Computed values

With SevenNet-0 (machine-learned potential), we obtain for cubic AlCu2Ni (No. 216) a ΔE_f of -0.29 eV per atom. Calculations on orthorhombic ordered CuGa0.5Al1.5 (No. 47) with PBE yield a ΔE_f of -0.01 eV per atom. With r2SCAN+SOC, we obtain for HfW5N6 (P-31m) (remark: doubtful: it includes the strain energy of another functional's geometry) a ΔE_f of -0.44 eV per atom. With PBE, we obtain for tetragonal NbBiO4 (No. 115) (remark: doubtful: it includes the strain energy of another functional's geometry) a ΔE_f of -1.88 eV per atom. With LDA, we obtain for monoclinic SnC3O8 (No. 5) a ΔE_f of -1.27 eV per atom. Calculations on trigonal CoCuRu (No. 156) with MACE-MPA-0 (machine-learned potential) yield a ΔE_f of 0.21 eV per atom. Calculations on tetragonal ordered SrSn0.5Ge0.5F4 (No. 99) with PET-MAD-S 1.6 (machine-learned potential) (remark: doubtful: it includes the strain energy of another functional's geometry) yield a ΔE_f of -3.27 eV per atom. With PBEsol, we obtain for monoclinic Ni3Fe3C2 (No. 5) a ΔE_f of 0.05 eV per atom. With SevenNet-0 (machine-learned potential), we obtain for tetragonal AgInO (No. 111) a ΔE_f of -0.36 eV per atom. Calculations on rhombohedral Sn2LaPbO6 (No. 155) with r²SCAN (remark: doubtful: it includes the strain energy of another functional's geometry) yield a ΔE_f of -2.11 eV per atom. With PBE+D3, we obtain for In8TeS3Se4 (P3m1) (remark: doubtful: it includes the strain energy of another functional's geometry) a ΔE_f of -0.55 eV per atom. With PET-OMat-S (machine-learned potential), we obtain for monoclinic Al4GaBN6 (No. 8) a ΔE_f of -1.11 eV per atom. With PBE, we obtain for cubic Pt2TiLi (No. 225) a ΔE_f of -0.82 eV per atom. With LDA, we obtain for monoclinic PtTiSe4 (No. 10) (remark: doubtful: it includes the strain energy of another functional's geometry) a ΔE_f of -0.68 eV per atom. With LDA, we obtain for cubic Pd7Li (No. 225) a ΔE_f of -0.17 eV per atom. With PBE, we obtain for orthorhombic Ni2BaAs4 (No. 70) a ΔE_f of -0.50 eV per atom. With PBE+D3(BJ), we obtain for trigonal Bi6Te5Se (No. 156) a ΔE_f of -0.23 eV per atom. With PBE, we obtain for InLiO (C2/m) (remark: doubtful: it includes the strain energy of another functional's geometry) a ΔE_f of -1.05 eV per atom. Calculations on Mn3CoTi2O8 (I212121) with PBE+U yield a ΔE_f of -2.55 eV per atom. With r²SCAN, we obtain for LiAgF2 (Pmn21) a ΔE_f of -2.11 eV per atom. With PET-OMat-S (machine-learned potential), we obtain for tetragonal Ir2BaB2 (No. 139) a ΔE_f of -0.49 eV per atom. Calculations on tetragonal Zn2CdPAs (No. 99) with LDA (remark: doubtful: it includes the strain energy of another functional's geometry) yield a ΔE_f of 0.07 eV per atom. With PBE, we obtain for orthorhombic Ga6Co2Zr3 (No. 59) a ΔE_f of -0.49 eV per atom. With rVV10, we obtain for α-PbSnF4 (P4/nmm) a ΔE_f of -2.45 eV per atom.